First-principles data

When a defect pair of an Y-on-Al substitution and a vacant Al site in wurtzite aluminum nitride [P6₃mc] (charge -1, spin 1, about Cs symmetry, nucleus: Al with 4 N at 1.87 to 1.89 Å, 1.88 Å from the atom with the most spin, mean of 2 alike) is calculated with hybrid DFT (HSE06), the Voronoi spin population of the atom is 0.005 electrons, the site-projected net spin of s character (PAW sphere) is -0.003 electrons, the local p-channel spin population (PAW-sphere projection) is -0.003 electrons and the integrated d spin density inside the atomic PAW sphere is 0.005 electrons.
We ran hybrid DFT (HSE06) on a Be-on-C substitution in 4H-silicon carbide [P6₃mc] (4H polytype, charge +3, spin 1/2, on the quasi-cubic site of C, about C1 symmetry, nucleus: Si with 4 C at 1.87 to 1.89 Å, 3.07 Å from the atom with the most spin) and found that its Voronoi spin population of the atom is 0.007 electrons, its site-projected net spin of s character (PAW sphere) is 0.004 electrons and its local p-channel spin population (PAW-sphere projection) is 0.001 electrons.
When a defect pair of a Li-on-Ga substitution and the H interstitial in β-gallia [C2/m] (charge +1, spin 1, on the Ga site with 4 O at a mean 1.84 Å, about Cs symmetry, nucleus: Ga with 4 O at 1.82 to 1.89 Å, 1.89 Å from the atom with the most spin, mean of 2 alike) is calculated with DD-PBE0 on HSE06 geometries, the Voronoi spin population of the atom is -0.006 electrons.
When a defect pair of a F-on-O substitution and a vacant O site in hafnon (hafnium orthosilicate) (charge -2, spin 1/2, about Cs symmetry, nucleus: Si with 2 O at 1.75 Å and 1 Hf at 2.51 Å, 2.51 Å from the atom with the most spin) is calculated with hybrid DFT (HSE06), the Voronoi spin population of the atom is 0.235 electrons, the site-projected net spin of s character (PAW sphere) is -0.007 electrons, the local p-channel spin population (PAW-sphere projection) is 0.044 electrons and the integrated d spin density inside the atomic PAW sphere is 0.020 electrons.
When Si on Hf's site next to Ti on Hf's site in monoclinic HfO2 [P21/c] (charge +1, spin 1/2, about C1 symmetry, nucleus: Hf with 7 O at 2.05 to 2.23 Å, 3.71 Å from the atom with the most spin) is calculated with PBEsol on HSE06 geometries (remark: a lower, rearranged state exists), the Voronoi spin population of the atom is -0.003 electrons.
We ran hybrid DFT (HSE06) on Ge on Si's site next to S on Si's site in diamond cubic Si [Fd-3m] (charge +1, spin 1/2, about C3v symmetry, nucleus: Ge with 3 Si at 2.36 Å, part of the defect and with the most spin) and found that its Voronoi spin population of the atom is 0.361 electrons, its site-projected net spin of s character (PAW sphere) is 0.019 electrons, its local p-channel spin population (PAW-sphere projection) is 0.179 electrons and its integrated d spin density inside the atomic PAW sphere is -0.001 electrons.
We ran PBEsol on HSE06 geometries on a Re-on-Mg substitution in B1 magnesia (charge +1, spin 1, about D4h symmetry, nucleus: Re with 6 O at 2.06 to 2.13 Å, part of the defect and with the most spin) and found that its Voronoi spin population of the atom is 1.444 electrons.
When a defect pair of a Ge-on-Y substitution and a Hf-on-Y substitution in C-type yttrium(III) oxide (charge -1, spin 1/2, on the Y site with 6 O at a mean 2.28 Å and the Y site with 6 O at a mean 2.28 Å, about C1 symmetry, nucleus: Y with 6 O at 2.20 to 2.35 Å, 3.42 Å from the atom with the most spin) is calculated with r2SCAN on HSE06 geometries, the Voronoi spin population of the atom is 0.054 electrons.
We ran hybrid DFT (HSE06) on a defect pair of an Al-on-Si substitution and the Na interstitial in α-quartz silicon dioxide [P3₂21] (charge +1, spin 1/2, about C1 symmetry, nucleus: Si with 4 O at 1.59 to 1.68 Å, 1.68 Å from the atom with the most spin) (remark: HSE06, which gave the structure, may spread the hole too far) and found that its Voronoi spin population of the atom is -0.008 electrons, its site-projected net spin of s character (PAW sphere) is -0.003 electrons, its local p-channel spin population (PAW-sphere projection) is -0.007 electrons and its integrated d spin density inside the atomic PAW sphere is -0.002 electrons.
We ran PBEsol on HSE06 geometries on a Co-on-Sn substitution in rutile stannic oxide [P4₂/mnm] (charge 0, spin 1/2, about D2h symmetry, nucleus: Sn with 6 O at 2.04 to 2.11 Å, 3.66 Å from the atom with the most spin, mean of 4 alike) and found that its Voronoi spin population of the atom is 0.000 electrons.
We ran DD-PBE0 on HSE06 geometries on a Ni-on-Zr substitution in monoclinic zirconium oxide [P2₁/c] (charge +1, spin 1/2, about C1 symmetry, nucleus: Zr with 7 O at 2.04 to 2.26 Å, 4.23 Å from the atom with the most spin) (remark: a lower, rearranged state exists) and found that its Voronoi spin population of the atom is 0.000 electrons.
When a defect pair of a N-on-O antisite and an O-on-N antisite in sinoite (disilicon dinitride oxide) (charge -1, spin 1/2, about C1 symmetry, nucleus: Si with 1 O at 1.61 Å and 2 N at 1.75 Å, with the most spin) is calculated with hybrid DFT (HSE06) (remark: this charge is never the stable one), the Voronoi spin population of the atom is 0.623 electrons, the site-projected net spin of s character (PAW sphere) is 0.103 electrons, the local p-channel spin population (PAW-sphere projection) is 0.168 electrons and the integrated d spin density inside the atomic PAW sphere is 0.019 electrons.
We ran DD-PBE0 on HSE06 geometries on a P-on-Ga antisite in zinc-blende gallium(III) phosphide [F-43m] (charge +1, spin 1/2, about C3v symmetry, nucleus: P with 4 P at 2.25 to 2.57 Å, part of the defect, 2.57 Å from the atom with the most spin) and found that its Voronoi spin population of the atom is 0.168 electrons.
We ran r2SCAN on HSE06 geometries on a defect pair of a Si-on-B substitution and a vacant N site in boron nitride [F-43m] (charge 0, spin 1, about C3v symmetry, nucleus: N with 4 B at 1.54 to 1.57 Å, 2.8 Å from the atom with the most spin, mean of 6 alike) and found that its Voronoi spin population of the atom is 0.041 electrons.
When a defect pair of a La-on-Al substitution and the Cu interstitial in alpha-aluminium oxide (charge +3, spin 1, about C1 symmetry, nucleus: Cu with 6 O at 1.87 to 1.93 Å and 1 Al at 2.27 Å, part of the defect and with the most spin) is calculated with PBEsol on HSE06 geometries, the Voronoi spin population of the atom is 0.868 electrons.
We ran DD-PBE0 on HSE06 geometries on a defect pair of an Al-on-Hf substitution and a Ta-on-Hf substitution in ordered Hf₀.₅Zr₀.₅O₂ [Pc] (polar orthorhombic phase, Hf and Zr in alternate (001) planes, charge +1, spin 1/2, about C1 symmetry, nucleus: Hf with 7 O at 2.02 to 2.47 Å, 2.47 Å from the atom with the most spin) and found that its Voronoi spin population of the atom is -0.006 electrons.